Calculated properties

Q: What does r2SCAN meta-GGA give for Na2In2ZrS6 (C2/m)?
A: The volume is 23 Å³/atom.